First-principles data

Compound; Symmetry; Case; Functional; E_f [eV]
CuGe2P3; No. 9; neutral vacant phosphorus site (site 3 of 3), 36-atom cell, chemical potentials of the pure elements; r2SCAN; 2.10